Calculated properties

According to r2SCAN+SOC, Nb4Ru (100) (space group C2/m) (12.9-Å-thick slab) has an E_vac − E_F of 3.46 eV.
At the GGA-PBEsol level, niobium substituting for titanium in HfTiInN (space group P-3m1) (substituted fraction x = 1/8) shows a ΔE_sub of 0.87 eV.
According to HSE, LaPdSn2 (100) (space group Cmcm) (6.7-Å-thick slab) has an E_vac − E_F of 3.80 eV.
At the r²SCAN level, magnesium substituting for indium (site 2 of 5) in In5GaP3As3 (space group Pm) (substituted fraction x = 1/10) (remark: doubtful) shows a computed largest energy gap near the Fermi level of 0.490 eV.
At the DFT-LDA level, Ag3GaAl2 (010) (space group Pmmn) (13.1-Å-thick slab) shows an E_vac − E_F of 4.34 eV.
At the GGA-PBEsol level, Sr2PdAg (110) (space group P4/mmm) (5.3-Å-thick slab) shows a surface energy per unit area of 0.51 J m⁻².
At the PET-OMat-S (machine-learned potential) level, Na2PdH6 (space group Fm-3m) shows a V/N of 10.9 A^3/atom.
At the HSEsol level, Rh5In6 (001) (space group Immm) (6.8-Å-thick slab) shows a near-Fermi-level density of states (DOS, window half-width ≈ 0.2 eV) of 0.362 states/eV per atom.